[HSE06] beta-N₄Si₃ (P6₃/m), carbon dopant on a nitrogen site complexed with a phosphorus dopant on a silicon site, charge +1, spin 1/2, on the N site with 3 Si at a mean 1.73 Å, about Cs symmetry, nucleus: N with 3 Si at 1.73 Å, 2.88 Å from the atom with the most spin, mean of 2 alike: ¹⁴N isotropic hyperfine coupling constant = 1.27 MHz, ¹⁴N anisotropic hyperfine constant b (A∥ = a + 2b) = 0.80 MHz, e²Qq/h (¹⁴N) = -2.26 MHz, asymmetry parameter η = 0.13, Voronoi spin population of the atom = 0.011 electrons, s contribution to the site's PAW-sphere spin magnetisation = 0.001 electrons
[DD-PBE0 on HSE06 geometries] sinoite (N₂OSi₂), nitrogen-on-oxygen antisite complexed with an oxygen vacancy, charge 0, spin 1/2, about Cs symmetry, nucleus: N with 3 Si at 1.72 to 1.75 Å, 2.62 Å from the atom with the most spin, mean of 2 alike: ¹⁴N isotropic hyperfine coupling constant = 9.09 MHz, ¹⁴N anisotropic hyperfine constant b (A∥ = a + 2b) = 2.97 MHz, e²Qq/h (¹⁴N) = -2.00 MHz, Voronoi spin population of the atom = 0.051 electrons
[PBEsol on HSE06 geometries] wurtzite GaN (P63mc), Mg on Ga's site, charge 0, spin 1/2, about C1 symmetry, nucleus: N with 4 Ga at 1.94 to 1.96 Å, 3.13 Å from the atom with the most spin, mean of 2 alike (remark: may not be the lowest state of this charge; the cell is far too small for this state; not a gapped ground state in this method): ¹⁴N isotropic hyperfine coupling constant = 0.35 MHz, ¹⁴N anisotropic hyperfine constant b (A∥ = a + 2b) = 0.84 MHz, e²Qq/h (¹⁴N) = -0.08 MHz, Voronoi spin population of the atom = 0.020 electrons
[HSE06] wurtzite AlN (P63mc), O on N's site next to a vacancy of Al, charge -1, spin 1/2, about C1 symmetry, nucleus: N with 3 Al at 1.86 to 1.88 Å, with the most spin: ¹⁴N isotropic hyperfine coupling constant = 29.4 MHz, ¹⁴N anisotropic hyperfine constant b (A∥ = a + 2b) = 36.7 MHz, e²Qq/h (¹⁴N) = 5.37 MHz, asymmetry parameter η = 0.03, Voronoi spin population of the atom = 0.809 electrons, s contribution to the site's PAW-sphere spin magnetisation = 0.020 electrons